Experimentally, GaAs0.25Sb0.75 (alloy, F-43m) has a band gap of 0.68 eV (polycrystal, 300 K, optical). We ran r2SCAN meta-GGA on orthorhombic ordered GaAs$_{0.25}$Sb$_{0.75}$ in Pmm2 and found that its computed energy band gap is 0.3 eV.

When orthorhombic ScGe$_2$TaO$_6$ in Amm2 is calculated with r2SCAN meta-GGA, the computed minimum direct band gap is 3.544 eV.

When tetragonal HfMg in P4/nmm (with the lattice vectors of HfCd) is calculated with r2SCAN meta-GGA (remark: doubtful), the average electron speed at the Fermi level is 4.456 10⁵ m/s.

When W2CrFe in Fm-3m (on the lattice of Ta2CrFe) is calculated with r2SCAN meta-GGA, the magnetic moment per atom is 0.5 μ_B/atom.